{"compound": "V_O with added S near the a-SiO2/a-InGaZnO4 interface (model 2)", "system": "6.6 Å into the a-InGaZnO4 from interface 1", "method": "DFT-HSE06", "remark": "one site in one model; a nearby site is lower; a lower state of another sort isn't counted; a lower structure may be missing; not checked against measurements", "passivation reaction energy (negative if exothermic) exchanging atoms with orthorhombic S8 (Fermi level at mid-gap of amorphous InGaZnO4) [eV]": -0.90, "reaction energy of defect + H2S → passivated defect + H2 (negative if exothermic), Fermi level at mid-gap of amorphous InGaZnO4 [eV]": -0.47}
{"compound": "V_O with added S near the a-Al2O3/a-InGaZnO4 interface", "system": "1.2 Å into the a-Al2O3 from interface 1", "method": "DFT-r2SCAN", "remark": "one site in one model; includes a wider rearrangement of the stack; a lower structure may be missing; not checked against measurements", "passivation reaction energy (negative if exothermic) exchanging atoms with orthorhombic S8 (Fermi level at mid-gap of amorphous InGaZnO4) [eV]": 1.99, "reaction energy of defect + H2S → passivated defect + H2 (negative if exothermic), Fermi level at mid-gap of amorphous InGaZnO4 [eV]": 2.27}